Simulation summary

We ran LAK on r²SCAN geometries on an O atom (bonded to 2 In and 2 Zn; 3.38 Å from the defect) at interstitial H (charge +1; as a hydroxyl; nearest metals Ga at 2.4 Å, Zn at 2.5 Å, Zn at 2.6 Å, Zn at 3.1 Å and Ga at 3.2 Å) in amorphous In-Ga-Zn oxide (In:Ga:Zn = 5:1:3) (remark: such values missed their lab check; a learned potential made the glass; includes a lasting rearrangement of the glass) and found that its ¹⁷O NMR quadrupolar coupling parameter C_Q is 2.55 MHz. We ran PBE0-D3(BJ)//ωB97X-D3(BJ) on gaseous Mo(C4H6)(CO)⁻ (doublet, anion of: (butadiene)(carbonyl)molybdenum) (remark: a ground state's spin is unsure) and found that its ΔEel(doublet → quartet) is 0.11 eV. We ran HSE06 hybrid DFT on ZrO2 in the tetragonal P42/nmc phase with 6.25% indium and 6.25% tantalum substitution on the cation sublattice (stress-free, one quasi-random Zr28In2Ta2O64 cell) (remark: the same calculation in r2SCAN+rVV10 missed its lab check) and found that its εr^S (static, mean) is 64.6, its minimum principal static dielectric constant (clamped, constant strain) is 18.2, its intermediate principal component of the static permittivity tensor (clamped) is 85.6 and its highest principal static k value at fixed strain is 90.1. We ran HSE06 hybrid DFT on substitutional N at the O site in a-InGaZnO with In:Ga:Zn = 1:1:2 (mean over 3 sites with 1 In + 3 Zn around the defect's anion, Fermi level at the conduction band minimum, against ½N2 and ½O2) (remark: a learned potential made the glass; not checked against measurements, and a related check on crystals missed) and found that its formation energy at charge -1 is 3.93 eV. When MoO2Cl2 adsorbed on a full inhibitor layer of butylphosphonic acid (bound by BuPO3H2 + OH* → PC4H10O3* + H2O; 3.3 per nm²) on amorphous HfO2 with 6.7×10¹⁴ OH/cm² (1.19 nm² cell) is calculated with r²SCAN+rVV10 (remark: one patch of a glass that a learned potential made; the reference layer relaxed to a lower form), the nearest-neighbour distance from the molecule's O to inhibitor H is 2.00 angstrom, the nearest-neighbour distance from the molecule's Mo to inhibitor O is 2.16 angstrom, the h(Mo) of the precursor above the uppermost heavy atom of the unperturbed layer is -1.2 angstrom and the total Bader charge of the adsorbed molecule is -0.13 e. We ran r²SCAN + Boltzmann transport with a constant mean free path on delta′-NbN in P63/mmc (r2SCAN structure) (remark: not checked against measurements) and found that its three-axis-averaged transverse orbital Δρ/ρ(0) at Bℓ = 100 T nm (ℓ the mean free path) is 0.31 %, its three-axis-averaged transverse orbital Δρ/ρ(0) at Bℓ = 1000 T nm (ℓ the mean free path) is 21 %, its relative resistivity change from orbital motion in a longitudinal magnetic field, averaged over three axes at Bℓ = 100 T nm is 0.016 % and its relative resistivity change from orbital motion in a longitudinal magnetic field, averaged over three axes at Bℓ = 1000 T nm is 0.69 %. We ran r2SCAN meta-GGA on a Nb atom occupying a Si lattice site in alpha-quartz silica in #154 (net spin 1 μB at charge 0 and 2 μB at charge -1) (remark: from an extrapolated curve; such values missed their lab check) and found that its structural relaxation energy of the q = -1 state from the atomic positions of the q = 0 state is 1.20 eV and its Huang-Rhys parameter for charge state -1, from the relaxed geometry of charge state 0 is 30. When the reaction HfCp2Me2 → Hf(C5H5)2Me* + Me* (opening one of the surface's Si-Si bonds; HfCp2Me2 = bis(cyclopentadienyl)dimethylhafnium) on Si(100)-(2×1), with one H on each dimer atom (1.18 nm² cell) is calculated with HSE06-D3(BJ)//r²SCAN+rVV10 (remark: not checked against measurements), the reaction energy to the adsorbed products, relative to the separated reactants is -0.75 eV. When an isolated Pd adatom on Mo(110) (unreacted with the surface) is calculated with r²SCAN+rVV10 (remark: this method missed its lab check), the adatom binding energy Eb, free-atom reference (positive = bound) is 4.81 eV. We ran a collision-limit estimate on CCSD(T)//PBE0-D3(BJ) on the gas-phase reaction LuEt3 → LuEt2 + Et (remark: not checked against measurements) and found that its log₁₀ of the upper-bound high-pressure-limit rate coefficient in s⁻¹ at 200 °C is -9.4, its log₁₀ of the upper-bound high-pressure-limit rate coefficient in s⁻¹ at 300 °C is -4.2 and its log₁₀ of the upper-bound high-pressure-limit rate coefficient in s⁻¹ at 400 °C is -0.5. We ran DD-RSH-CAM on an As interstitial in zinc selenide (remark: a lower state may be missing; the guest may have taken a host atom's site; a further charge may be stable; this method missed its lab check) and found that its highest stable charge state is 3 e. We ran r²SCAN molecular dynamics on one impact of a neutral 35 eV Ar atom on bare Ru(0001) (incident along the normal, aimed at a point 0.1 Å from the middle of the widest gap between the top atoms, on a line that passes 1.46 Å from Ru at the top and 1.58 Å from Ru at the top, slab at 0 K) (remark: one trajectory, not a mean) and found that its total kinetic energy of the atoms remaining at the end of the 256 fs trajectory is 3.53 eV, its ΔE_pot at end of run (256 fs) is 20.26 eV and its energy lost to the surrounding solid (modeled as damping) by the end of the simulation at 256 fs is 8.95 eV. When oxygen vacancy (V_O) close to the interface between amorphous Al2O3 and amorphous InGaZn4O7 (5.1 Å into the amorphous Al2O3 from interface 2, at a site bonded to 3 Al) is calculated with TASK (remark: one site in one model; one charge is only metastable; a lower structure may be missing; the same calculation in HSE06 missed its lab check), the Et − Ev (+2/+1), a-InGaZn4O7 is 3.78 eV and the Et − Ev (+2/0), a-InGaZn4O7 is 3.31 eV. We ran r2SCAN meta-GGA on Ag migration by the interstitial mechanism in Ta4N5 in I4/m (remark: not checked against measurements; a lower path may be missing) and found that its energy barrier for migration parallel to [001] is 3.96 eV, its upper bound on the barrier to 3D long-range migration, Em is 4.53 eV and its solution energy at the highest saddle point, relative to bulk Ag is 8.41 eV. We ran optB88-vdW//rev-vdW-DF2 on the elementary step CCCC* → 2C2* on the Rh(111) surface (remark: not checked against measurements) and found that its reaction energy E_rxn, non-interacting separate adsorbates is 0.24 eV. We ran B2GP-PLYP-D3(BJ)//ωB97X-D3(BJ) on the gas-phase dissociative ionization e⁻ + AsH2(SiMe3) → AsH2 + SiMe3⁺ + 2 e⁻ (remark: not checked against measurements) and found that its thermochemical threshold Eth(0 K) is 9.10 eV. We ran B2GP-PLYP-D3(BJ)//ωB97X-D3(BJ) on gaseous MoCl3(NEtMe) (name: trichloro(ethylmethylamido)molybdenum) (remark: not checked against measurements) and found that its electron affinity at the fixed neutral geometry is 1.23 eV, its AEA is 1.97 eV and its vertical detachment energy of the anion is 2.89 eV. We ran HSE06 on r²SCAN+rVV10 geometries on monoclinic (P21/c) HfO2 with Se on 6.25% of the anion sites (stress-free, Hf32O60Se4 cell) (remark: not checked against measurements) and found that its energy of the highest filled state with respect to the polar Pca2_1 phase's, with the anions as the alignment reference is -0.85 eV and its CBM relative to the polar Pca21 phase's CBM, anion-aligned is -0.01 eV. We ran rev-vdW-DF2 on a 6-atom Sn cluster on the bare α-Al2O3(0001) surface (unreacted with the surface) (remark: the same calculation in r2SCAN+rVV10 missed its lab check; the flat form isn't level) and found that its energy of the heaped or upright form less the flat-lying form is -0.31 eV. We ran r²SCAN+rVV10 on the etch step (*Ge)(*GeH)2GeH + HF(g) + NH3(g) → (*Ge)(*GeH)2GeF + H2(g) + NH3(g) (HF replacing H, with NH3 as the proton's relay) on Ge(110), with one H on each top Ge atom (1.36 nm² cell) (remark: this method missed its lab check on barriers) and found that its activation energy from the adsorbed state is 1.33 eV, its TS energy relative to isolated reactants is 0.44 eV and its reverse activation barrier with respect to the adsorbed final state is 1.18 eV. We ran transition-state theory on optB88-vdW//r²SCAN+rVV10 on MoO2Cl2 adsorbed on H/O/TiN(111) with a full O layer on the next-layer N sites and an H:O ratio of 1:3, H sitting on O (0.93 nm² cell) (remark: not checked against measurements; crowded by its periodic images; the adsorbed molecule is an ion) and found that its Arrhenius Ea for molecular desorption at 250 °C is 1.13 eV, its log10 of the molecular desorption rate constant in s⁻¹ at 150 °C is 4.0, its log10 of the molecular desorption rate constant in s⁻¹ at 250 °C is 6.6, its log10 of the molecular desorption rate constant in s⁻¹ at 350 °C is 8.3 and its log10 of the molecular desorption rate constant in s⁻¹ at 450 °C is 9.5. We ran DFT (PBEsol) on ZrO2 (Pca2₁) doped with Ti at 12.5% of the cation sublattice (stress-free, one quasi-random Zr28Ti4O64 cell, uniform polarization reversal through the tetragonal structure) (remark: not checked against measurements) and found that its barrier height for polarization switching is 38.4 meV per formula unit, its energy of the switched state referenced to the as-built state, dopants staying on the same sites is 3.0 meV per formula unit and its spontaneous polarization Ps (half the switched charge along c) is 53.8 μC cm⁻². We ran r²SCAN+rVV10 on MoF6 adsorbed on a full inhibitor layer of pyridine (bound by pyridine → C5H4N* + ½ H2; 4.7 per nm²), less one molecule per cell, on bare tungsten(110) (1.48 nm² cell) (remark: not checked against measurements; it binds more strongly between the inhibitors; the adsorbed precursor is ionized, so this holds only at about one per cell) and found that its E_ads of the molecule (negative = bound) is -2.35 eV. When a Ga atom (bonded to 4 O; 3.58 Å from the defect) at interstitial H (charge -1; as H on metal; nearest metals In at 1.8 Å, Zn at 1.9 Å, Zn at 2.1 Å, Zn at 2.3 Å and In at 3.2 Å) in amorphous InGaZnO4 (cooled at 3 K/ps) is calculated with r2SCAN meta-GGA (remark: such values missed their lab check; a learned potential made the glass; usually not the lowest form at this charge; includes a lasting rearrangement of the glass), the C_Q(⁷¹Ga) is 17.3 MHz and the η (EFG) is 0.39.